Simulation summary

Task: estimate the r2SCAN molecular dynamics result for the recoil ejection of Mg from the surface of clean MgO(100) after replacing O with 2 F at 5.7 nm⁻² (kick along the outward normal to Mg, 3 Mg-O and 2 Mg-F bonds to the surface, 2.27 Å below the highest atom, 1.41 nm² cell at 0 K, one trajectory at 13.92 eV recoil).
Answer: force pulling the Mg atom back toward the surface at 5.19 fs 2.90 eV/Å, force pulling the Mg atom back toward the surface at 10.67 fs 4.72 eV/Å, force pulling the Mg atom back toward the surface at 15.71 fs 5.39 eV/Å, force pulling the Mg atom back toward the surface at 22.75 fs 4.55 eV/Å, force pulling the Mg atom back toward the surface at 31.33 fs 2.81 eV/Å and force pulling the Mg atom back toward the surface at 39.81 fs 1.91 eV/Å